First-principles data

DFT-PBEsol gives CaMgLaGa (F-43m) a density of states N(E) averaged over approximately EF ± 0.2 eV of 0.572 states/eV per atom, a mean magnitude of the group velocity on the Fermi surface of 3.511 10⁵ m/s, an isotropic shear modulus μ (Hill approximation) of 26.28 GPa, a VRH Young's modulus of 64.83 GPa, a C11 of 60.73 GPa and a C12 of 30.40 GPa.